compound	system	method	ionization potential [eV]	lab value
aluminium arsenide(110)	12.2 Å slab	LAK	5.68	AlAs (F-43m): ionisation energy = 6 eV